Computed values

| compound | space group | case | functional | remark | result |
|---|---|---|---|---|---|
| Sc6Al2N | Fm-3m | Ga substituting for Al, 1 in 8 | DFT-PBEsol | - | energy of substitution -0.38 eV |
| GaAl5P3Sb3 | Pmm2 | neutral P-on-Al antisite (next to 4 P), 24-atom cell, from the pure elements | hybrid DFT (HSE06) | doubtful: it includes the strain energy of another functional's geometry | E_f 3.30 eV |
| Co7Ge3 | C2/m, monoclinic | - | DFT-PBEsol | - | calculated VBM–CBM gap 0.00 eV |
| RbFeO6I | P312 | - | hybrid DFT (HSE06) | - | volume 15.5 Å³/atom |